DFT results

| Formula | Case | Functional | Remark | Binding energy E_b of the oxygen 1s level with respect to the vacuum level on a scale anchored to one measured peak [eV] | O 1s CLS relative to the substrate component [eV] |
|---|---|---|---|---|---|
| α-cristobalite SiO2(101) with 4.9 Q³ silanols/nm² | surface O atom (bonded to 2 Si; 1.9 Å below the surface's top heavy atom; one of 12 alike) | PBEsol ΔSCF on r²SCAN+rVV10 geometries | its lab check passed, but had no case like this | 538.03 | 0.09 |